1. trigonal CoNi₆Ge₄ (space group P3m1, trigonal), neutral Ge vacancy (V_Ge) (next to 8 Ni), 33-atom host supercell: GGA-PBEsol electronic density of states near the Fermi level (within about 0.4 eV) 0.656 states/eV per atom
2. orthorhombic CoNi₃B₂ (space group Fmm2, orthorhombic): r²SCAN formation energy -0.25 eV/atom
3. Mn2IrCo2AuAl2 (space group P-4m2): TASK magnetic moment per atom 1.27 μB per atom
4. Pt2TeSCl4 (space group P1): vdW-DF2 mean atomic volume 26.7 A^3/atom
5. tetragonal BaPdCuSb₂(100) slab (space group P4/nmm, tetragonal), slab thickness = 7.0 Å: PET-MAD-S 1.6 (machine-learned potential) surface energy σ 0.70 J/m^2
6. Ti2PBi (space group P63/mmc), (11-20) surface, 7.3 Å film: r2SCAN+SOC workfunction 4.22 eV
7. tetragonal MoPd₁₂Sn₃ (space group P4/mmm, tetragonal), neutral Sn vacancy (V_Sn) (site 2 of 2), supercell size: 32 atoms, reference: pure elements: SevenNet-0 (machine-learned potential) E_f 2.85 eV
8. monoclinic ScBi₄SbTe₉ (space group Cm, monoclinic), atomically thin sheet, 2-layer-thick film: r2SCAN+rVV10 calculated minimum vertical band gap 0.982 eV
9. monoclinic Ta₃WS₇Se (space group Cm, monoclinic), neutral S self-interstitial (Sᵢ), supercell size: 36 atoms, reference: pure elements: rev-vdW-DF2 (remark: doubtful: it includes the strain energy of another functional's geometry) E_f 1.56 eV
10. MgRuO4 (space group P2/c), (001) surface, 10.1 Å film: r²SCAN workfunction 5.92 eV
11. Ru₂AuAl₃, film, in (110) orientation,, thickness ≈ 11 Å, indices referred to the ordered cell, In substituted for the outermost Al: HSE electronic density of states near the Fermi level (within about 0.2 eV) 0.272 states/eV per atom
12. ScCuS2 (space group P3m1): GGA-PBEsol elastic stiffness c44 31.61 GPa, Voigt-Reuss-Hill Poisson ratio ν_VRH 0.315, polycrystalline P-wave velocity 6.079 km s⁻¹, speed of sound (shear waves, polycrystal) 3.162 km s⁻¹, θD from elastic constants 405.6 K
13. In4Ga3P6As (space group Cm), neutral In vacancy (site 2 of 4), 42-atom cell, from the pure elements: PET-OMat-S (machine-learned potential) E_f 2.48 eV
14. monoclinic Cd₅S₂Se₃ (space group Cm, monoclinic), Al dopant on a Cd site (Al_Cd) (site 4 of 5), 1 out of 15: GGA-PBEsol (remark: doubtful: the moment doesn't fit the electron count, so bands are partly filled on this k-mesh) total spin magnetic moment of the cell 0.536 μ_B, largest on-site spin moment 0.029 μ_B
15. CoCrFeO4 (space group Imma): r²SCAN (remark: not the ground state) lattice parameter a 5.868 Å, length of lattice vector b 5.924 Å, lattice parameter c 8.421 Å
16. trigonal BaMgAsH(112̄0) slab (space group P3m1, trigonal), slab thickness = 9.0 Å: LDA calculated minimum vertical band gap 1.817 eV